Simulation summary

We ran r2SCAN+rVV10 on a surface Si atom (bonded to 3 Si, and to N of the adsorbate; 0.4 Å below the adsorbate-free surface's top heavy atom) beside reacted SiH(NMe2)3 (split into C4H13N2Si (on Si) and C2H6N (on Si)) on clean Si(100)-p(2×2) surface with asymmetric dimers (adsorbate coverage of 0.85 per nm²) (remark: other products may be lower) and found that its smallest bonded Si–Si distance is 2.34 Å, its longest Si–Si bond length is 2.40 Å and its Si–N bond length to the adsorbate is 1.93 Å.